Within r²SCAN, Mg$_{2}$CuAlSe$_{4}$ (I$\bar{4}$2m) is found to have an elastic stiffness coefficient c$_{13}$ of 50.15 GPa, an elastic stiffness coefficient c$_{33}$ of 80.91 GPa, an elastic stiffness coefficient c$_{44}$ of 29.79 GPa, a Poisson's ratio (Voigt–Reuss–Hill average) of 0.332, a polycrystalline longitudinal sound velocity of 4.739 km s⁻¹ and an aggregate shear-wave velocity V$_{S}$ of 2.378 km s⁻¹.
CaAg$_{2}$ (P6/mmm) was studied in r²SCAN, where its elastic stiffness coefficient c$_{13}$ equals 30.00 GPa, its elastic stiffness coefficient c$_{33}$ equals 44.54 GPa, its elastic stiffness coefficient c$_{44}$ equals 18.44 GPa, its Poisson's ratio (Voigt–Reuss–Hill average) equals 0.340, its polycrystalline longitudinal sound velocity equals 3.425 km s⁻¹ and its aggregate shear-wave velocity V$_{S}$ equals 1.687 km s⁻¹.
Within GGA-PBEsol, ordered K$_{0.5}$Li$_{0.5}$NbS$_{3}$ (R3) is found to have an elastic stiffness coefficient c$_{13}$ of 8.57 GPa, an elastic stiffness coefficient c$_{33}$ of 28.05 GPa, an elastic stiffness coefficient c$_{44}$ of 4.64 GPa, a Poisson's ratio (Voigt–Reuss–Hill average) of 0.284, a polycrystalline longitudinal sound velocity of 3.752 km s⁻¹ and an aggregate shear-wave velocity V$_{S}$ of 2.062 km s⁻¹.
Within GGA-PBEsol, Cs$_{2}$SnCl$_{2}$At$_{2}$ (I4/mmm) is found to have an elastic stiffness coefficient c$_{13}$ of 4.50 GPa, an elastic stiffness coefficient c$_{33}$ of 25.08 GPa, an elastic stiffness coefficient c$_{44}$ of 0.52 GPa and a Poisson's ratio (Voigt–Reuss–Hill average) of 0.369.
Within LDA, 1T-TaSe$_{2}$ is found to have an elastic stiffness coefficient c$_{13}$ of 22.54 GPa, an elastic stiffness coefficient c$_{33}$ of 75.01 GPa, an elastic stiffness coefficient c$_{44}$ of 24.55 GPa and a Poisson's ratio (Voigt–Reuss–Hill average) of 0.224.
Ni$_{7}$Ag$_{2}$ (P$\bar{6}$2m) was studied in GGA-PBEsol, where its elastic stiffness coefficient c$_{13}$ equals 105.0 GPa, its elastic stiffness coefficient c$_{33}$ equals 320.3 GPa, its elastic stiffness coefficient c$_{44}$ equals 17.17 GPa, its highest spin magnetic moment among all atomic sites equals 0.771 μ_B and its Poisson's ratio (Voigt–Reuss–Hill average) equals 0.445.
VRh$_{2}$ (I4/mmm) (on the lattice of CrRh2) was studied in GGA-PBEsol, where its elastic stiffness coefficient c$_{13}$ equals 254.6 GPa, its elastic stiffness coefficient c$_{33}$ equals 455.6 GPa, its elastic stiffness coefficient c$_{44}$ equals 163.3 GPa, its Poisson's ratio (Voigt–Reuss–Hill average) equals 0.327, its polycrystalline longitudinal sound velocity equals 6.593 km s⁻¹ and its aggregate shear-wave velocity V$_{S}$ equals 3.344 km s⁻¹.
La$_{2}$Rh$_{4}$FeSb$_{3}$ (P$\bar{4}$m2) (on the lattice of La2Rh4FeAs3) was studied in r²SCAN, where its elastic stiffness coefficient c$_{13}$ equals 208.5 GPa, its elastic stiffness coefficient c$_{33}$ equals 313.1 GPa, its elastic stiffness coefficient c$_{44}$ equals 71.78 GPa, its highest spin magnetic moment among all atomic sites equals 3.016 μ_B, its Poisson's ratio (Voigt–Reuss–Hill average) equals 0.375 and its polycrystalline longitudinal sound velocity equals 5.527 km s⁻¹.